formula & symmetry & system & theory & remark & result \\
\hline
tetragonal lead titanate & No. 99 & substitutional Rh impurity at the Pb site (RhPb), 1 in 8 & mBJ & - & net μ_spin per cell 1 Bohr magnetons; maximum site-projected spin moment 0.848 Bohr magnetons \\
Fe2GeSi(110) & No. 123 & 9.9 Å film & HSE06 hybrid DFT & - & electronic DOS in a window of about ±0.2 eV centered on the Fermi energy 0.266 states/eV per atom \\
NiPd5Sn8 & No. 1 & - & DFT (PBEsol) & - & electronic DOS in a window of about ±0.4 eV centered on the Fermi energy 0.399 states/eV per atom; formation energy referenced to the C2/m phases of Ni3Sn4 and Pd3Sn4 5.299 meV/atom \\
MgPt4Zn3 & No. 139 & - & MS-B86bl & - & electronic DOS in a window of about ±0.4 eV centered on the Fermi energy 0.229 states/eV per atom \\
α-potassium lutetium tungstate & - & substitutional Zr impurity at the Lu site (ZrLu), 1 in 4 & HSE06 hybrid DFT & - & calculated max. energy gap near E_F 4.349 eV; calculated E_LUMO − E_HOMO 0.000 eV \\
Sc10Ga3As3 & No. 189 & substitutional Ti impurity at the Sc site (TiSc) (next to 3 As, 3 Ga and 2 Sc), 10% Ti & DFT-LDA & doubtful: the average over energy may be far from the value at the Fermi level itself, and can even change the other way & electronic DOS in a window of about ±0.4 eV centered on the Fermi energy 0.854 states/eV per atom \\
Sn3PtS8 & P2/m & sheet, 1 layer & r²SCAN+D3(BJ) & - & energy of cleavage 0.30 J/m² \\
MgPdGa(100) & No. 62 & 11.6 Å film & r²SCAN+rVV10+SOC & doubtful: it includes the strain energy of another functional's geometry & specific surface energy 1.38 J/m² \\
CrB-type YGe & Cmcm & (100) surface, 10.6 Å film & DFT (PBEsol) & - & work function Φ 3.79 eV \\
AgPbSeF(100) & No. 129 & 8.2 Å film & HSE06 hybrid DFT & - & calculated minimum direct band gap 2.289 eV \\
Si3Ge2Sn & No. 8 & - & rSCAN & doubtful: it includes the strain energy of another functional's geometry & formation energy 0.07 eV per atom \\
CsCuSe4 & P212121 & neutral Cu vacancy, 48-atom cell & DFT (PBEsol) & doubtful & net μ_spin per cell 0.320 Bohr magnetons; maximum site-projected spin moment 0.033 Bohr magnetons \\
CaAgGe2 & Pnma & Hf substituting for Ca, 1 in 8 & PET-MAD-S 1.6 (machine-learned potential) & - & substitution energy 2.15 eV \\
FePtPdNi & No. 160 & - & PET-OMat-S (machine-learned potential) & - & formation energy -0.05 eV per atom \\
BiAlO3 & No. 99 & substitutional Sb impurity at the Bi site (SbBi), 1 in 8 & DFT-LDA & doubtful: it includes the strain energy of another functional's geometry & substitution energy 0.31 eV \\
9R copper(10-11) & - & 10.8 Å film & OFR2 & - & electronic DOS in a window of about ±0.2 eV centered on the Fermi energy 0.301 states/eV per atom \\
Ca2PtO4(100) & No. 55 & 11.4 Å film & vdW-DF-C09 & doubtful: it includes the strain energy of another functional's geometry & specific surface energy 2.27 J/m² \\
Fe2Co2Al7(010) & No. 12 & 11.1 Å film & HSE06 hybrid DFT & - & electronic DOS in a window of about ±0.2 eV centered on the Fermi energy 0.202 states/eV per atom; spin polarization near the Fermi level 8.42 %; maximum site-projected spin moment 2.662 Bohr magnetons \\
Cs2NaMnH6 & No. 164 & - & HSE06 hybrid DFT & - & calculated E_LUMO − E_HOMO 2.463 eV; maximum site-projected spin moment 1.776 Bohr magnetons \\
WRu3CoSi5 & No. 99 & - & r2SCAN meta-GGA & - & a-axis lattice constant 2.911 Å; lattice constant c 14.51 Å; crystal density 9.265 g/cm3; mean nearest-neighbor separation 2.501 Å; minimum distance between any two atoms 2.420 Å \\
ScFe2Al4 & I4/mmm & - & SCAN+rVV10 & - & electronic DOS in a window of about ±0.4 eV centered on the Fermi energy 0.533 states/eV per atom; spin polarization near the Fermi level -9.98 %; maximum site-projected spin moment 2.226 Bohr magnetons \\
BaPbZr2O6 & No. 8 & - & DD-r²SCANH & - & calculated max. energy gap near E_F 5.649 eV; calculated E_LUMO − E_HOMO 5.649 eV \\
Ca2BN2Cl(001) & No. 62 & 13.4 Å film & PET-OMat-S (machine-learned potential) & - & specific surface energy 1.51 J/m² \\
TlCuTiTe3 & P21/m & (010) surface, 7.8 Å film & r²SCAN+SOC & doubtful: it includes the strain energy of another functional's geometry & specific surface energy 0.30 J/m² \\